Simulation summary

| Formula | Space group | System | Functional | Remark | Result |
|---|---|---|---|---|---|
| zinc-blende CdS | F-43m | Ag on Cd's site | HSE06 | this charge state isn't settled | nearest-neighbour Ag–S distance, charge state +1 2.41 Å; off-centre displacement of the Ag atom at charge +1 0.90 Å |
| tungstenite (tungsten disulfide) | P6₃/mmc | Ag_W | DD-RSH-CAM | - | nearest-neighbour Ag–S distance, charge state +1 2.40 Å; off-centre displacement of the Ag atom at charge +1 0.36 Å; nearest-neighbour Ag–S distance, charge state 0 2.46 Å; off-centre displacement of the Ag atom at charge 0 0.15 Å; nearest-neighbour Ag–S distance, charge state -1 2.45 Å; off-centre displacement of the Ag atom at charge -1 0.35 Å |